gas-phase oxidative-addition pathway from Ir(CH2CHCH2)(CO)2 + NH3 to IrH(CH2CHCH2)(NH2)(CO)2 by ωB97M-V//ωB97X-D3(BJ) (remark: this method missed its lab check on activation energies) => enthalpy barrier at 298 K with respect to the free reactants on the singlet potential energy surface 136.7 kJ mol⁻¹
gas-phase reaction MoO2F2 + H2 → MoO2HF + HF by CCSD(T)//PBE0-D3(BJ) (remark: not checked against measurements) => H_TS − ΣH(separated reactants) at 298 K, one step 157.7 kJ mol⁻¹